compound; space group; case; method; remark; result
AuBr; -; two-dimensional structure; LDA; -; hole effective mass (harmonic mean over directions) 0.511 m_e
CsSrCl3; #63; -; PBEsol+D3(BJ); doubtful: it relaxed to a cell whose proportions differ from the given one's by over 8%; hole effective mass (harmonic mean over directions) 1.481 m_e
LiBiBr4; -; sheet, +0.5% biaxial strain in its plane; GLLB-SC; doubtful; hole effective mass (harmonic mean over directions) 1.084 m_e
AlB3N2P2; Cm; -; GFN1-xTB (tight binding); -; "hole effective mass (harmonic mean over directions) 0.372 m_e; arithmetic mean of the Voigt and Reuss shear moduli 94.19 GPa; VRH-averaged elastic modulus E 237.0 GPa; isotropic Poisson ratio (VRH) 0.258; calculated Vickers hardness (empirical relation) 14.22 GPa"
MgCdZnO3; #156; (11-20) plane strained biaxially by +2%; PBE; -; hole effective mass (harmonic mean over directions) 1.089 m_e
GeSi2; I-4m2; +2% uniaxial strain along [001]; PBEsol; -; "hole effective mass (harmonic mean over directions) 0.163 m_e; strain energy 2.913 meV/atom; σ (uniaxial, tension positive) 2.280 GPa"
Rb4GeS4; #215; (001) plane strained biaxially by -4.5%; vdW-DF2; doubtful; hole effective mass (harmonic mean over directions) 5.527 m_e
λ-Ta2O5; -; at 10 gigapascals; PBEsol; -; hole effective mass (harmonic mean over directions) 1.679 m_e